We ran r²SCAN on tetragonal HfPt9Ga2 [P4/mmm] and found that its ρλ along the worst axis is 16.7 ×10⁻¹⁶ Ω m².
We ran r²SCAN on orthorhombic Ca6PdZn2 [Immm] and found that its ρλ along the worst axis is 30.1 ×10⁻¹⁶ Ω m² and its transport spin polarization Pt is -5 %.
We ran r²SCAN on orthorhombic Hf2TaCo2 [Immm] and found that its ρλ along the worst axis is 12.3 ×10⁻¹⁶ Ω m².
We ran r²SCAN on Y2AuSn3 [Fmmm] and found that its ρλ along the worst axis is 35.0 ×10⁻¹⁶ Ω m².